r2SCAN run on Cu2HfS3 (C2/m), (110) surface, 3.6 Å film finished: surface energy σ = 0.47 J m-2
MN15 run on pyrite-type GeN2 (Pa-3), Cl substituting for N, 12.5% Cl finished: computed largest E_g near the Fermi energy = 4.327 eV, computed energy separation between the highest filled and lowest empty states = 4.327 eV
r2SCAN+D3(BJ) run on HfNb2TiO8 (Cmm2) finished: electronic density of states near the Fermi level (within about 0.4 eV) = 0.351 states/eV per atom, spin polarisation of the electronic states near the Fermi level = 79.12 %, max. atomic spin moment m_s = 0.652 μB
LDA run on YRhAl4Ge2 (R-3m), Ni-for-Rh substitution, 1 out of 4 (remark: doubtful) finished: substitution energy E_sub = 0.69 eV
PET-OMat-S (machine-learned potential) run on ScTiPd6 (P4/mmm), Co-for-Pd substitution (next to 8 Pd and 4 Ti), 1 out of 24 finished: substitution energy E_sub = 0.83 eV
PBEsol run on Mg2CdZn2Te5 (I-4m2), (100)-oriented surface, thickness t = 8.9 Å finished: computed lowest direct bandgap = 1.822 eV
r2SCAN run on Sn5GeSi6C4 (Fmm2) finished: heat of formation = 0.58 eV atom⁻¹
PBEsol run on HfIn2 (I41/amd) finished: heat of formation = -0.20 eV atom⁻¹